HSE06 gives the Zr_Si-K_i complex in alpha-quartz SiO2 (P3221) (0 charge state, S = 1/2, symmetry close to C1) (remark: this charge is never the stable one) a combined contribution of all potassium atoms to the net spin magnetisation of 0.01 electrons, a combined contribution of all oxygen atoms to the net spin magnetisation of 0.29 electrons, a combined contribution of all silicon atoms to the net spin magnetisation of 0.02 electrons and a combined contribution of all zirconium atoms to the net spin magnetisation of 0.69 electrons.